Calculated properties

gallium arsenide, Ta atom occupying a Ga lattice site, defects of charge +2 at 1 × 10²⁰ cm⁻³, no scattering by free electrons or holes; r2SCAN + T-matrix and Boltzmann transport (remark: this method missed its lab check on dopants that give free carriers); lattice thermal conductivity κ$_L$ at 300 K in the mass-only approximation for defect scattering 27.0 W/mK
CH$_3$CH$_2$I* → CH$_2$CH$_2$I* + H* on Ru(0001) precovered with 1.3 dmpd nm⁻², 1.59 nm² cell, dmpd: 2,4-dimethylpentadienyl; rev-vdW-DF2 (remark: this method missed its lab check on clean surfaces' barriers; the saddle is mainly another motion than the bond's breaking; a reactant or product has no intact minimum; further bonds break past the saddle); forward activation barrier from the adsorbed reactant 0.17 eV
Si(111)-2×2 with adatoms plus rest atoms, clean, surface Si atom (bonded to 3 Si, and to Si of the adsorbate; 1.1 Å below the adsorbate-free surface's top heavy atom) beside reacted SiCl4 (split into Cl3Si (on Si) and Cl (on Si)), adsorbed at an areal density of 0.65/nm²; r2SCAN+rVV10 (remark: the real surface's full reconstruction is left out; other products may be lower); interatomic distance between bonded Si atoms 2.34 Å; Si–Si(adsorbate) bond length 2.34 Å
P42/nmc tetragonal ZrO$_2$ containing 6.25% magnesium and 12.5% niobium on the metal sites, zero stress, one Zr$_{26}$Nb$_4$Mg$_2$O$_{64}$ special quasirandom structure (SQS); r2SCAN+rVV10 (remark: not checked against measurements); pseudocubic lattice parameter, shortest axis 5.054 Å; intermediate pseudo-cubic cell parameter 5.064 Å; longest pseudocubic lattice constant 5.209 Å